RuPtCuAl3 (space group Amm2) was studied in r2SCAN meta-GGA, where its resistivity at 300 K equals 32 μΩ cm.
Within mBEEF, MnPt3O6 (space group Cmmm, #65) (remark: not the ground state) is found to have a net magnetic moment of 0.5 μB per atom.
InGa2AsSb2 (space group P3m1, #156) ((10-10) biaxial strain, ε = -4.5%) was studied in r2SCAN meta-GGA, where its lowest optical phonon at the zone centre (negative if imaginary) equals 29.03 cm⁻¹.
Bi2InSbSe6 (space group Pm, #6) was studied in r2SCAN meta-GGA, where its volume equals 30 Å³ per atom.
Within DFT (PBEsol), YAuSTe (space group R-3m, #166) is found to have a volume of 24 Å³ per atom.
RhCuTe4 (space group P2/m, #10) was studied in SevenNet-l3i5 (machine-learned potential) (remark: without LO-TO splitting), where its highest zone-center phonon frequency equals 187 cm⁻¹.
GaAl3As3Sb (space group P3m1) (+1.2% biaxial strain in the (0001) plane) was studied in B1WC, where its volume equals 24 Å³ per atom.
Hf3TiZr4N2 (space group Fmmm) was studied in PET-MAD-S 1.6 (machine-learned potential), where its transverse speed of sound in a polycrystal equals 2.569 km/s and its elastic Debye temperature equals 326.7 K.